[rev-vdW-DF2] reaction Ni(Me-amd)2* → Ni(CH3NC(CH3)NCH2)(Me-amd)* + H* on Ni/Si-terminated NiSi(010) (axes b < a < c), Me-amd: N,N'-dimethylacetamidinate (remark: this method puts whole depositions too far uphill; the surface itself rearranges): reaction energy (each species adsorbed separately) = -0.35 eV
[optB88-vdW//rev-vdW-DF2] dissociation of adsorbed Si₂H₆ into 2 adsorbed SiH₃ on Ir(211) at a F precoverage of 12.8 nm⁻², 1.09 nm² cell (remark: not checked against measurements; the layer rearranges into a higher form than its reference, and a lower one may exist; a pose with a barely broken bond is lower; an adsorbed state may be short-lived; it may split as it lands): reaction energy (each species adsorbed separately) = -1.02 eV
[r2SCAN+rVV10//rev-vdW-DF2] reaction Ti(N(CH3)2)3(NH3)(Cp)* → Ti(N(CH3)2)3(Cp)* + NH3* on N/Ti-terminated TiN(100) (remark: this method puts whole depositions too far uphill): reaction energy (each species adsorbed separately) = -0.31 eV
[r2SCAN+rVV10//rev-vdW-DF2] reaction Al(N(CH3)2)I2* → Al(N(CH3)2)I* + I* on Al-terminated D023-ZrAl3(110) (remark: this method puts whole depositions too far uphill): reaction energy (each species adsorbed separately) = -0.25 eV
[rev-vdW-DF2//r2SCAN+rVV10] Si(100)-(2×1), with one H on each dimer atom, etch step (*Si)2(*SiH)SiH + F2(g) → (*Si)(*SiH)SiHF + *SiF (F2 breaking the Si-Si back bond; doped with As; As in place of a subsurface Si, two bonds from the site), 1.18 nm² cell (remark: not checked against measurements; a state is metallic, and so sensitive to the k-mesh): reaction energy (from the separated reactants to the product, at the best site found) = -6.56 eV
[optB88-vdW//rev-vdW-DF2] surface reaction Pt(acac)2(ads) + H(ads) → Pt(acac)(ads) + Hacac(ads) on Pt(111), Hacac: acetylacetone (enol), acac: acetylacetonate (remark: this method puts whole depositions too far uphill): reaction energy (each species adsorbed separately) = 0.24 eV
[RPBE//rev-vdW-DF2] RuH(PF₃)(a) → RuH(a) + PF₃(a), RuAl(110), Al/Ru termination (remark: this method puts whole depositions too far uphill; a ligand is bound by another atom than usual): reaction energy (each species adsorbed separately) = -0.01 eV
[rev-vdW-DF2] reaction SiH3CH3* → CH3* + SiH3* on Si-terminated IrSi(011) (axes b < a < c) precovered with 2.5 CH2CHCH2 per nm², 1.57 nm² cell (remark: not checked against measurements; the layer rearranges into a higher form than its reference, and a lower one may exist): reaction energy (each species adsorbed separately) = -1.42 eV
[rev-vdW-DF2] reaction Cu(hfac)(cod)* → Cu(CF3C(O)CC(CF3)O)(cod)* + H* on Al/Cu-terminated θ-CuAl2(101), cod: 1,5-cyclooctadiene, hfac: hexafluoroacetylacetonate (remark: this method puts whole depositions too far uphill): reaction energy (each species adsorbed separately) = 0.75 eV
[RPBE//rev-vdW-DF2] breakdown of SiF(CH₃)₃ already adsorbed on tungsten (110) into SiF(CH₃)₂* and CH₃* (remark: not checked against measurements): reaction energy (each species adsorbed separately) = -0.51 eV
[rev-vdW-DF2 on r2SCAN+rVV10 geometries] La₂Si₂O₇ glass, reaction La-O + NH3 → La-NH2 + H-O of one molecule with one La-O bond, at one 2.16 Å bond picked for a low transition state and for a low product, with the attacked La bonded to 6 O, and the leaving O to 3 La at angles of 127° and 138° to the bond (remark: the same calculation in r2SCAN+rVV10 missed its lab check on reaction energies; a learned potential made the glass; other bonds change too; the search is unsure in glasses with a metal; the attacked bond doesn't fully break): reaction energy (from the free gas and the empty glass, negative if favourable) = -0.20 eV
[RPBE//rev-vdW-DF2] CH₃N(CH₃)CH₂CH(O)N(CH₃)CH₃* dissociation to CH₃N(CH₃)CH(O)CHN(CH₃)CH₃* + H* at the (0001) surface of cobalt (remark: not checked against measurements): reaction energy (each species adsorbed separately) = 0.74 eV